DFT results

CaIr₂SiGe [I4mm, No. 107], neutral V(Ir) center, 25-atom cell, μi = μi(pure element); DFT (r2SCAN); formation energy: 2.07 eV
Y₃InN₂ [P6₃/mmc, No. 194], neutral Yᵢ center, 36-atom cell, μi = μi(pure element); DFT (LDA) (remark: doubtful: it includes the strain energy of another functional's geometry); formation energy: 0.13 eV